r²SCAN on r²SCAN+rVV10 geometries predicts that a C atom (bonded to 2 H, O and C; one of 4 alike) of intact adsorbed Hf(OEt)4 on hydroxylated α-Al2O3(0001), with 15.3 bridging OH per nm² (coverage 0.73 per nm²) has a Bader charge on C in the ground state of 0.54 e, a final-state Bader charge of C, including the core-hole charge of -0.53 e, an increase in the adsorbate's Bader electron population with the core hole (an overestimate of the charge transfer) of 0.08 and a spread of initial-state C 1s binding-energy shifts over like sites (maximum minus minimum) of 0.25 eV.

r²SCAN on r²SCAN+rVV10 geometries predicts that a C atom (in C10H25HfN2O; bonded to 3 H and C; one of 5 alike) of the adsorbed product of the step O-Hf(NEtMe)3* + tBuOH → O-Hf(NEtMe)2(OtBu)* + HNEtMe (earlier: Hf(NEtMe)4 binds at O-H and loses NEtMe as HNEtMe) on α-cristobalite SiO2(101) with 4.9 single silanols per nm² (coverage 0.61 per nm²) (remark: the product may have lower forms) has a Bader charge on C in the ground state of 0.02 e, a final-state Bader charge of C, including the core-hole charge of -1.13 e, an increase in the adsorbate's Bader electron population with the core hole (an overestimate of the charge transfer) of 0.06 and a spread of initial-state C 1s binding-energy shifts over like sites (maximum minus minimum) of 0.41 eV.

r²SCAN on r²SCAN+rVV10 geometries gives a C atom (in a molecule with no bond to the surface; bonded to H and 2 O) of intact adsorbed HCOOH on OH/H-terminated Si(100)-(2×1) (one of each per dimer, all OH on the same side of the dimer row) (coverage 0.85 per nm²) (remark: at best metastable, as a reacted form is lower) a Bader charge on C in the ground state of 1.69 e.

r²SCAN on r²SCAN+rVV10 geometries predicts that a C atom (bonded to O, and to Hf of the surface) of intact adsorbed CO on hydroxylated monoclinic HfO2(-111), with 2.3 terminal OH and 2.3 bridging OH per nm² (coverage 0.76 per nm²) (remark: less sure, as electrons probably drifted into a level that the hole pulls down) has a final-state Bader charge of C, including the core-hole charge of 0.74 e and an increase in the adsorbate's Bader electron population with the core hole (an overestimate of the charge transfer) of 0.65.

r²SCAN on r²SCAN+rVV10 geometries gives a C atom (bonded to 3 H and C; 4.5 Å above the adsorbate-free surface's top heavy atom) of intact adsorbed acetylacetone (enol) on (2×2)-O/Ru(0001) (0.25 ML, hcp hollow) (coverage 0.99 per nm²) a Bader charge on C in the ground state of -0.03 e.

r²SCAN on r²SCAN+rVV10 geometries predicts that a C atom (bonded to 3 H and N; one of 2 alike) of intact adsorbed HNMe2 on bare Rh(111) (coverage 1.01 per nm²) has a Bader charge on C in the ground state of 0.31 e, a final-state Bader charge of C, including the core-hole charge of -0.80 e and an increase in the adsorbate's Bader electron population with the core hole (an overestimate of the charge transfer) of 0.40.

r²SCAN on r²SCAN+rVV10 geometries predicts that a C atom (bonded to 3 H and In; C-In 2.22 Å) of intact adsorbed InMe3 on Mo(110) slab with a p(2×1) array of O adatoms in threefold-coordinated hollows (½ monolayer) (coverage 0.89 per nm²) (remark: at best metastable, as a reacted form is lower) has a Bader charge on C in the ground state of -0.34 e, a final-state Bader charge of C, including the core-hole charge of -1.21 e and an increase in the adsorbate's Bader electron population with the core hole (an overestimate of the charge transfer) of 0.32.

r²SCAN on r²SCAN+rVV10 geometries gives a C atom (bonded to 3 H and Pt; C-Pt 2.05 Å) of intact adsorbed Pt(MeCp)Me3 on bare Ir(111) slab (coverage 0.98 per nm²) a Bader charge on C in the ground state of -0.13 e.